Computed values

- amorphous HfO2 with 6.7 OH per nm², reaction O-H* + HfCl4 → O-HfCl3* + HCl at a full inhibitor layer of 1,2,4-triazole (bound by triazole + OH* → C2H2N3* + H2O; 4.2 per nm²), less one molecule per cell,, 1.19 nm² cell, gas at 10 Pa: transition-state theory on r2SCAN+rVV10 (remark: not checked against measurements; an unconfirmed saddle; one patch of a glass that a learned potential made; with estimated vibrations) activation energy of the reaction from the adsorbed state, from the local Arrhenius slope at 250 °C 1.20 eV, log10 of the attempt frequency for reaction from the adsorbed state in s⁻¹ at 250 °C 13.1, log10 of the surface reaction rate constant relative to the adsorbed state, k in s⁻¹, T = 250 °C 1.5, log10 of the reaction probability per impingement at T = 250 °C -2.7
- clean TiN(100), W(CO)6 adsorbed on a full inhibitor layer of aniline (bound by aniline → C6H6N* + ½ H2; 4.5 per nm²), less one molecule per cell,, 1.78 nm² cell: rev-vdW-DF2//r2SCAN+rVV10 (remark: not checked against measurements) molecular adsorption energy, E(surface + molecule) − E(surface) − E(molecule) -0.49 eV
- amorphous Si3N4 with 4.3 NH2 and 4.3 NH per nm², carrying the product of N-H* + MoCp2H2 → N-MoH2(C5H5)* + CpH, H2 adsorbed, 1.16 nm² cell, gas at 10 Pa: transition-state theory on r2SCAN+rVV10 (remark: not checked against measurements; includes a rearrangement of the surface; one patch of a glass that a learned potential made; the slab has a lower form) base-10 logarithm of the equilibrium fractional coverage of the intact adsorbate at 250 °C, without reactions -9.5
- bare Cu(111) surface, reaction [C4H9S]* + SiH(NMe2)3 → NMe2* + [C4H9S]SiH(NMe2)2 (SiH(NMe2)3 = tris(dimethylamino)silane) at a full inhibitor layer of butanethiol (bound by BuSH → C4H9S* + ½ H2; 6.1 per nm²), 1.48 nm² cell: r2SCAN+rVV10 (remark: not checked against measurements; a surface atom is drawn up, over an unknown barrier; an inhibitor lifts off the surface, over an unknown barrier; from a constrained structure, not a true saddle) energy of the transition state with respect to the separated reactants 5.10 eV, reaction barrier from the adsorbed state 5.52 eV
- bare Ru(0001) surface, reaction [C8H18O3P]H* + Ru(EtCp)2 → [C8H18O3P]Ru(EtCp)* + EtCpH (Ru(EtCp)2 = bis(ethylcyclopentadienyl)ruthenium) at a full inhibitor layer of octylphosphonic acid (bound by OctPO3H2 → PC8H18O3* + ½ H2; 5.7 per nm²), 1.57 nm² cell: optB88-vdW//r2SCAN+rVV10 (remark: not checked against measurements; a lower path may exist; an inhibitor lifts off the surface, over an unknown barrier; from a constrained structure, not a true saddle) energy of the transition state with respect to the separated reactants 11.44 eV, reaction barrier from the adsorbed state 12.09 eV
- bare W(110), tetrakis(dimethylamido)hafnium adsorbed on a full inhibitor layer of butyltrihydroxysilane (bound by Si(nBu)(OH)3 → SiC4H11O3* + ½ H2; 5.4 per nm²), less one molecule per cell,, 1.48 nm² cell: r2SCAN+rVV10 (remark: the reference layer relaxed to a lower form) smallest separation between an Hf atom of the molecule and an H atom of an inhibitor 3.42 angstrom, vertical distance of the precursor's Hf above the undisturbed layer's highest heavy atom 3.2 angstrom, net Bader charge on the adsorbed molecule 0.02 e
- a-SiO2 slab with 4.1 surface OH per nm², bis(1-dimethylamino-2-propoxo)nickel adsorbed on a full inhibitor layer of (dimethylamino)trimethylsilane (bound by SiMe3(NMe2) + H* → SiC3H9* + C2H7N; 2.8 per nm²), 1.45 nm² cell: r2SCAN+rVV10 (remark: crowded by its periodic images; one patch of a glass that a learned potential made; the slab has a lower form) min. d(H···H) between adsorbate and inhibitor 2.21 angstrom, vertical distance of the precursor's Ni above the undisturbed layer's highest heavy atom 2.6 angstrom, net Bader charge on the adsorbed molecule 0.00 e
- bare Mo(110) surface, reaction Si(OH)(OtBu)3 → Si(OH)(OtBu)2* + OtBu* (Si(OH)(OtBu)3 = tris(tert-butoxy)(hydroxy)silane) at a full inhibitor layer of aniline (bound by aniline → C6H6N* + ½ H2; 2.6 per nm²), 1.54 nm² cell, gas at 10 Pa: transition-state theory on r2SCAN+rVV10 (remark: not checked against measurements; from a constrained structure, not a true saddle; with estimated vibrations) log10 of the attempt frequency for reaction from the adsorbed state in s⁻¹ at 250 °C 11.8, log10 of the surface reaction rate constant relative to the adsorbed state, k in s⁻¹, T = 250 °C -36.6